Simulation summary

[PBEsol] rhombohedral Mo3CrN4 [R-3m, rhombohedral] (remark: doubtful): ΔH_f = -0.38 eV per atom
[PBEsol] TiPtCoCu [Pmmm]: density of electronic states g(E) within roughly 0.2 eV on either side of the Fermi level = 0.253 states/eV per atom, Fermi-surface average of v_F = 3.365 10⁵ m/s